Computed values

Compound, Symmetry, System, Functional, Result
orthorhombic Bi3Pd4Fr8Sb, Imm2, -, PET-MAD-S 1.6 (machine-learned potential), lowest optical-branch frequency at the BZ center (negative for an imaginary mode) 23.62 1/cm
NbPt2S4Se2, C2/m, at 6 GPa, HSE06+D3(BJ), electronic density of states near the Fermi level (within about 0.2 eV) 0.228 states/eV per atom